Computed values

## Nb4CrSi3 (space group #140)
DFT (r2SCAN) results
volumetric mass density: 6.89 g/cm^3
decomposition energy (negative if stable): 2 meV/atom
cohesive energy of the solid: 6.04 eV per atom
density of states at the Fermi level: 0.40 per eV per atom

## stannic sulfide (space group #74), (121) slab
r2SCAN+rVV10 results
E_surf: 0.27 J/m2